Computed values

* ordered Sn0.5Ge0.25Si0.25 in P-4m2, #115, -1% axial strain in the [110] direction: r2SCAN mean atomic volume 27.8 Å³ per atom
* ordered InP0.6As0.4 in R3m, #160, +1.2% biaxial strain parallel to (0001): PBEsol mean atomic volume 26.9 Å³ per atom
* ordered InSb0.5As0.5 in P-4m2, #115, under an applied pressure of 6 GPa: PBEsol+D3(BJ) mean atomic volume 28.2 Å³ per atom
* Pb2ZrSnO6 in P4/mmm: PBE mean atomic volume 14.4 Å³ per atom
* NaY2Zn8In in Pmm2: PET-MAD-S 1.6 (machine-learned potential) mean atomic volume 18.6 Å³ per atom
* ordered Sc0.8Ga0.2N in C2/m, #12: PET-OMat-S (machine-learned potential) mean atomic volume 11.2 Å³ per atom
* CoSBr in Pmmn, #59: rVV10 mean atomic volume 20.1 Å³ per atom
* Lu4PN3 in Pm-3m: PBEsol mean atomic volume 14.8 Å³ per atom
* ordered Sn0.125Ge0.25Si0.625 in P3m1, #156, +1.6% biaxial strain parallel to (0001): r2SCAN mean atomic volume 22.9 Å³ per atom
* TiZrBa2O6 in P4mm, #99, +3% biaxial strain parallel to (001): PBEsol mean atomic volume 14.2 Å³ per atom
* PtCs2Ge2 in P-3m1, #164: PBEsol mean atomic volume 44.4 Å³ per atom
* Na3LiS4 in P3m1, -1% biaxial strain in the (0001) plane: PBEsol+D3(BJ) mean atomic volume 19.0 Å³ per atom
* Ge11Si in P3m1, #156: PBEsol mean atomic volume 22.5 Å³ per atom
* Cd2SeTe in P3m1, +2.25% biaxial strain in the (0001) plane: PBE+D3 mean atomic volume 32.4 Å³ per atom
* B4N3P in Imm2, #44: GFN1-xTB (tight binding) mean atomic volume 10.2 Å³ per atom
* NbWMo2S8 in Pmm2: PBE+D3(BJ) mean atomic volume 17.5 Å³ per atom